r2SCAN predicts that a vacancy of N next to a vacancy of Si in beta-Si3N4 (P63/m) (charge -1, on the N site with 3 Si at 1.73 Å and the N site with 3 Si at 1.73 to 1.74 Å, atom: N with 2 Si at 1.63 Å, 1.8 Å from the defect) (remark: the vacancy's electrons may be shared out unevenly) has a QTAIM atomic charge of N in the ground state of -2.23 e and a change in N Bader charge relative to the perfect crystal of 0.08 e.